Simulation summary

DFT-PBEsol run on Ti4FePd3 (P4/mmm), (110) surface, 8.0 Å film finished: surface energy σ = 2.1 J/m2
PET-OMAD-S (machine-learned potential) run on CdZr (P4/nmm, #129), (110) surface, 4.3 Å thick layer finished: surface energy σ = 1.3 J/m2